First-principles data

Task: estimate the r2SCAN+rVV10 result for Fm-3m Co2MnSi(211) on P4/nmm LaCuOS(101).
Answer: minimum interfacial distance 1.74 Å and interface dipole barrier 0.284 eV

Task: estimate the r2SCAN+rVV10 result for MoP₂(111) [Cmc2₁]/CaS(100) [Fm-3m], lattice match 2.
Answer: minimum interfacial distance 2.68 Å and interface dipole barrier 1.30 eV

Q: What does r2SCAN+rVV10 give for Pt(100) [Fm-3m]/AlGaN₂(100) [Pmc2₁] [wurtzite (11-20)], lattice match 4?
A: The minimum interfacial distance is 2.08 Å and the interface dipole barrier is 1.22 eV.

Q: What does r2SCAN+rVV10 give for CoSn₂(110) [I4/mcm]/MgSb₂O₆(101) [P4₂/mnm]?
A: The minimum interfacial distance is 1.82 Å and the interface dipole barrier is -1.27 eV.

Task: estimate the r2SCAN+rVV10 result for P6422 TaSi2(0001) on Fm-3m CaS(100).
Answer: minimum interfacial distance 2.63 Å and interface dipole barrier 1.32 eV

Q: What does r2SCAN+rVV10 give for Al(100) [Fm-3m]/ZnAl₂O₄(100) [Fd-3m], lattice match 3?
A: The minimum interfacial distance is 1.77 Å and the interface dipole barrier is -0.934 eV.

Task: estimate the r2SCAN+rVV10 result for Ni₂Ge(100) [Pnma]/SrO(100) [Fm-3m].
Answer: minimum interfacial distance 2.01 Å and interface dipole barrier 3.19 eV

Q: What does r2SCAN+rVV10 give for Pt(100) [Fm-3m]/BaAl₂Te₄(100) [P4/nbm]?
A: The minimum interfacial distance is 2.40 Å and the interface dipole barrier is 1.13 eV.